r²SCAN+rVV10//rev-vdW-DF2 gives an adlayer of Cp on Al/Cu-terminated θ-CuAl2(101) (1.88 nm² cell) (remark: not checked against measurements) a mean formation energy per adsorbate at 4.8 per nm², against CH₄(g) and H₂(g) of 6.43 eV and a mean formation energy per adsorbate at 5.3 per nm², against CH₄(g) and H₂(g) of 6.69 eV.
r²SCAN gives Co_Ni substitutional defect at the coincidence-site interface of NiAl(110) and cubic (3C) SiC(111) with Si termination (solute replacing the most compressed Ni atom, one per 1.16 nm², 10:14 surface-cell coincidence, 10.9° rotation, strain on SiC 1.4% and -0.6%) (remark: not checked against measurements; an idealized interface, with no sites tried inside the SiC) a segregation energy from substitutional solution in the NiAl bulk (negative when the solute is bound) of -0.05 eV.
r²SCAN+rVV10 predicts that an unsupported 8-cation-layer Hf₀.₅Zr₀.₅O₂ (110) slab cleaved from the monoclinic P21/c phase (alternating Hf/Zr layers, coverage of 1 HF per 38 Å² surface cell on each side) (remark: not checked against measurements; sensitive to the arrangement of H) has a mean metal–ligand bond distance ⟨d⟩ in metal layer 7 numbered from the termination with the higher vacuum level of 2.139 Å and a mean metal–ligand bond distance ⟨d⟩ in metal layer 8 numbered from the termination with the higher vacuum level of 2.080 Å.
r²SCAN+rVV10 gives the band of the bend of SiH bonded to three Si (4 modes per cell) beside the reacting site before the step SiH3CH3(g) → SiH3* + CH3* (at two bonded surface atoms (bare Si and bare Si)) on otherwise H-covered Si(110) (1.3 nm² cell) a minimum harmonic wavenumber among the band's modes of 589 cm^-1 and a max. harmonic freq. in the band of 649 cm^-1.
r²SCAN gives an O atom (bonded to 1 In and 3 Zn; 2.77 Å from the defect) at interstitial H (charge +1; as a hydroxyl; nearest metals Zn at 2.3 Å, Zn at 2.4 Å, Zn at 2.5 Å, Zn at 2.6 Å and Zn at 3.1 Å) in non-crystalline In-Zn oxide of metal composition In:Zn = 1:5 (remark: not checked against measurements; a learned potential made the glass; without the cell's charged background, about 0.2 eV higher per unit of positive charge; with the core hole its sign may differ) an initial-state O 1s binding energy relative to the average for oxygen in the defect-free film of 0.34 eV and a change in the atom's initial-state O 1s binding energy on introducing the defect of 0.23 eV.
r²SCAN predicts that In_As in CuAu-I ordered In₀.₅Ga₀.₅As in P4̄m2 (q = +2, mostly random alloy modeled by alternating In/Ga (001) layers) (remark: such values missed their lab check, which had only other elements; the ground state's spin is unsure; one k-point can split like atoms by about 0.3 eV) has an initial-state shift in In 3d core-electron binding energy (ΔCEBE) from its perfect-crystal value, for a single atom 0.0 Å from the defect center of 0.81 eV, an initial-state shift in Ga 2p core-electron binding energy (ΔCEBE) from its perfect-crystal value, for a single atom 2.6 Å from the defect center of -0.09 eV, an initial-state shift in Ga 2p core-electron binding energy (ΔCEBE) from its perfect-crystal value, for a single atom 2.7 Å from the defect center of 0.27 eV, an average change in indium 3d binding energy from its perfect-crystal value for 2 atoms 3.0 Å from the defect center (initial-state approximation) of 0.79 eV and an initial-state shift in In 3d core-electron binding energy (ΔCEBE) from its perfect-crystal value, for a single atom 4.6 Å from the defect center of 0.37 eV.
HSE06 ΔSCF on r²SCAN geometries gives F on N's site next to Zn on Ga's site in wurtzite GaN in P63mc (charge -1, atom: N with 3 Ga at 1.89 to 1.92 Å and 1 Zn at 1.99 Å, 2.0 Å from the defect) (remark: such values missed their lab check) a N 1s BE shift vs. pristine crystal of -0.94 eV.
HSE predicts that Hf_Al-Y_Al in AlN (aluminum nitride) (charge 0, spin 1/2, about C1 symmetry, nucleus: N with 2 Al at 1.82 to 1.84 Å, 1 Hf at 2.02 Å and 1 Y at 2.19 Å, 2.02 Å from the atom with the most spin) has a ¹⁴N isotropic hyperfine coupling constant of 1.38 MHz, a ¹⁴N anisotropic hyperfine constant b (A∥ = a + 2b) of 1.89 MHz, a ¹⁴N nuclear quadrupole coupling constant of 0.98 MHz, a η_EFG of 0.36, a net unpaired spin inside the atomic Voronoi polyhedron of 0.055 electrons and a local s-channel spin population (PAW-sphere projection) of 0.001 electrons.